DFT results

## Nd6O7Se2 (P2/m, #10), (1 0 2) face
r2SCAN results
surface energy: 0.81 J/m2

## Ba4P2S (Cc, #9), (0 2 1) face
r2SCAN+rVV10 results
surface energy: 0.69 J/m2

## WN2 (P6422), (10-10) surface
r2SCAN results
remark: may be polar
surface energy: 1.92 J/m2

## ordered Ba0.5Ca0.5H2 (P21/m, #11), (1 1 -1) face
r2SCAN results
surface energy: 0.39 J/m2

## Zr6Pd2Ag (I4/mmm, #139), (1 1 0) face
r2SCAN results
surface energy: 1.83 J/m2

## Mg6TiO8 (C2/m, #12), (2 0 -3) face
r2SCAN results
surface energy: 1.34 J/m2

## NiIr7 (Fm-3m, #225), (2 1 1) face
r2SCAN results
surface energy: 2.90 J/m2

## Sn(CN2)2 (Pbcn, #60), (0 1 0) face
r2SCAN+rVV10 results
surface energy: 0.62 J/m2

## Hf2TiTa2OsAu2 (Pmma, #51), (0 0 1) face
PBEsol results
surface energy: 1.65 J/m2

## La5Th3Ge6 (P1), (1-20) surface
r2SCAN results
surface energy: 1.05 J/m2

## Sc5Ta2N8 (C2/m, #12), (2 0 -1) face
r2SCAN results
surface energy: 1.39 J/m2

## SrMgPI (P3m1, #156), (01-13) face
r2SCAN results
surface energy: 0.36 J/m2

## Al2Si2O7 (Pnma, #62), (1 0 1) face
r2SCAN results
surface energy: 0.87 J/m2

## AgAlHfSe4 (P4122, #91), (1 0 0) face
r2SCAN results
remark: perhaps lowered by a distortion
surface energy: 0.38 J/m2

## Mg5Sn3P6Te2 (I-43m, #217), (2 1 1) face
r2SCAN+rVV10 results
remark: may be polar
surface energy: 0.86 J/m2

## Y2Pt (Pnma), (112) surface
r2SCAN results
surface energy: 1.18 J/m2

## ZnCoP2S6 (P21), (100) surface
r2SCAN+rVV10 results
surface energy: 0.42 J/m2

## Si15C17 (P-42m), (100) surface
r2SCAN results
remark: may be polar
surface energy: 3.54 J/m2

## Sr6ZrO8 (Fm-3m, #225), (3 1 1) face
r2SCAN results
remark: may be polar
surface energy: 1.19 J/m2

## K4Sc14S21 (C2/m, #12), (0 0 1) face
r2SCAN results
surface energy: 0.36 J/m2

## LaReO4F2 (P21/c), (100) surface
r2SCAN+rVV10 results
surface energy: 0.42 J/m2

## Ag7Hg4AlSn3MoTe8Se8 (P1, #1), (0 1 0) face
r2SCAN+rVV10 results
surface energy: 0.35 J/m2

## Na2MgNb4O8 (P2/m, #10), (0 0 1) face
r2SCAN results
remark: may be polar
surface energy: 1.95 J/m2

## Ba6Zn6ZrS14 (I4/mcm, #140), (2 1 1) face
r2SCAN results
remark: perhaps lowered by a distortion
surface energy: 0.59 J/m2